AlGa2PO7 in Cm was studied in hybrid DFT (HSE06), where its computed Eg equals 6.02 eV. Within DFT (PBEsol), tetragonal Sr4IrAu in #123 is found to have a B0 of 36 GPa. Within hybrid DFT (HSE06), orthorhombic TaW2Mo in #71 (pressure: 4 GPa) is found to have an electronic DOS in a window of about ±0.2 eV centered on the Fermi energy of 0.313 states/eV per atom and a mean Fermi speed of 8.695 10⁵ m/s. Within HSE06+D3(BJ), monoclinic TiClBr3 in #9 is found to have a computed Eg of 2.82 eV. In4N3P in P3m1 was studied in hybrid DFT (HSE06), where its electronic DOS in a window of about ±0.2 eV centered on the Fermi energy equals 0.065 states/eV per atom. trigonal Na3ClBr2 in #164 (pressure: 0.5 GPa) was studied in DFT (PBEsol), where its lowest Γ-point phonon frequency excluding acoustic modes (imaginary reported as negative) equals 64.37 cm^-1, its direction-averaged optical dielectric constant equals 2.846, its mean long-wavelength refractive index equals 1.687 and its optical birefringence (extraordinary minus ordinary) equals -0.006. hexagonal manganese disilicide (MnSi2) in #181 was studied in MS-PBEl, where its volume equals 11.6 Å³/atom. Within HSE06+D3(BJ), Pt4ZrS5Se5 in P3m1 (remark: doubtful: it includes the strain energy of another functional's geometry) is found to have a ΔHf of -0.71 eV per atom.